{"compound": "Cu₄TiS₄", "space_group": "I-42m, No. 121", "method": "hybrid DFT (HSE06)", "ion-clamped dielectric constant": 7.50, "refractive index (RI)": 2.74, "birefringence": 0.016, "normal-incidence reflectivity from ε∞": 0.216, "clamped-ion polarisability [Å³ per formula unit]": 25.3}
{"compound": "Ba5Er2Al2ZrO13", "space_group": "P63/mmc", "method": "hybrid DFT (HSE06)", "ion-clamped dielectric constant": 3.43, "refractive index (RI)": 1.85, "birefringence": 0.005, "normal-incidence reflectivity from ε∞": 0.089, "clamped-ion polarisability [Å³ per formula unit]": 40.8}
{"compound": "K₂MnTe₂", "space_group": "Ibam, No. 72", "method": "r2SCAN+rVV10 and HSE06", "ion-clamped dielectric constant": 4.24, "ionic part of the relative permittivity": 2.78, "refractive index (RI)": 2.06, "birefringence": 0.171, "normal-incidence reflectivity from ε∞": 0.120, "clamped-ion polarisability [Å³ per formula unit]": 22.0}
{"compound": "Sr₂SnSeS₃", "space_group": "Ama2, No. 40", "method": "hybrid DFT (HSE06)", "ion-clamped dielectric constant": 4.86, "refractive index (RI)": 2.20, "birefringence": 0.049, "normal-incidence reflectivity from ε∞": 0.141, "clamped-ion polarisability [Å³ per formula unit]": 26.0}
{"compound": "Cu2MnSiS4", "space_group": "I-42m", "method": "r2SCAN and PBEsol+U", "ion-clamped dielectric constant": 7.46, "ionic part of the relative permittivity": 2.16, "refractive index (RI)": 2.73, "birefringence": 0.061, "normal-incidence reflectivity from ε∞": 0.215, "clamped-ion polarisability [Å³ per formula unit]": 23.9}
{"compound": "HgZn₃Se₄", "space_group": "Pmn2₁, No. 31", "method": "r2SCAN and r2SCAN+rVV10", "ion-clamped dielectric constant": 7.17, "ionic part of the relative permittivity": 4.08, "refractive index (RI)": 2.68, "birefringence": 0.040, "normal-incidence reflectivity from ε∞": 0.208, "clamped-ion polarisability [Å³ per formula unit]": 30.7}
{"compound": "Ba2HoTaO6", "space_group": "Fm-3m", "method": "DFT (r2SCAN)", "remark": "has imaginary modes", "ion-clamped dielectric constant": 4.27, "refractive index (RI)": 2.07, "birefringence": 0.000, "normal-incidence reflectivity from ε∞": 0.121, "clamped-ion polarisability [Å³ per formula unit]": 18.7, "ωLO,max [1/cm]": 696}
{"compound": "Cu₂CdSiTeS₃", "space_group": "Cm, No. 8", "method": "DFT (r2SCAN)", "ion-clamped dielectric constant": 7.74, "ionic part of the relative permittivity": 2.87, "refractive index (RI)": 2.78, "birefringence": 0.107, "normal-incidence reflectivity from ε∞": 0.222, "clamped-ion polarisability [Å³ per formula unit]": 27.9}
{"compound": "oldhamite (calcium sulfide)", "method": "DFT (r2SCAN)", "ion-clamped dielectric constant": 4.59, "ionic part of the relative permittivity": 6.21, "refractive index (RI)": 2.14, "birefringence": 0.000, "normal-incidence reflectivity from ε∞": 0.132, "clamped-ion polarisability [Å³ per formula unit]": 6.01}
{"compound": "Y₂O₂(CN₂) (yttrium oxycyanamide)", "space_group": "P6₃/mmc, No. 194", "method": "DFT (r2SCAN)", "ion-clamped dielectric constant": 3.80, "ionic part of the relative permittivity": 7.13, "refractive index (RI)": 1.95, "birefringence": 0.285, "normal-incidence reflectivity from ε∞": 0.103, "clamped-ion polarisability [Å³ per formula unit]": 11.2}
{"compound": "ScNbO₄ (scandium niobate)", "space_group": "C2/m, No. 12", "method": "DFT (r2SCAN)", "ion-clamped dielectric constant": 4.29, "ionic part of the relative permittivity": 17.2, "refractive index (RI)": 2.07, "birefringence": 0.119, "normal-incidence reflectivity from ε∞": 0.122, "clamped-ion polarisability [Å³ per formula unit]": 10.3}
{"compound": "BaAg₂ZrF₈", "space_group": "P2/m, No. 10", "method": "DFT (r2SCAN)", "remark": "has imaginary modes", "ion-clamped dielectric constant": 2.54, "refractive index (RI)": 1.59, "birefringence": 0.033, "normal-incidence reflectivity from ε∞": 0.052, "clamped-ion polarisability [Å³ per formula unit]": 15.7, "ωLO,max [1/cm]": 565}
{"compound": "MgCo2V2O8", "space_group": "C2/m", "method": "hybrid DFT (HSE06)", "ion-clamped dielectric constant": 4.17, "refractive index (RI)": 2.04, "birefringence": 0.137, "normal-incidence reflectivity from ε∞": 0.117, "clamped-ion polarisability [Å³ per formula unit]": 17.5}
{"compound": "K₃PdH₅", "space_group": "P4/mbm, No. 127", "method": "DFT (r2SCAN)", "ion-clamped dielectric constant": 3.00, "ionic part of the relative permittivity": 5.14, "refractive index (RI)": 1.73, "birefringence": 0.039, "normal-incidence reflectivity from ε∞": 0.072, "clamped-ion polarisability [Å³ per formula unit]": 14.9}
{"compound": "BaSe₂S", "space_group": "P-42₁m, No. 113", "method": "r2SCAN and r2SCAN+rVV10", "ion-clamped dielectric constant": 6.42, "ionic part of the relative permittivity": 5.84, "refractive index (RI)": 2.53, "birefringence": 0.183, "normal-incidence reflectivity from ε∞": 0.188, "clamped-ion polarisability [Å³ per formula unit]": 16.8}
{"compound": "KMoO(PO₄)Cl", "space_group": "P4/nmm, No. 129", "method": "r2SCAN+U and HSE06", "remark": "has imaginary modes", "ion-clamped dielectric constant": 2.81, "ionic part of the relative permittivity": 6.14, "refractive index (RI)": 1.68, "birefringence": 0.054, "normal-incidence reflectivity from ε∞": 0.064, "clamped-ion polarisability [Å³ per formula unit]": 13.8}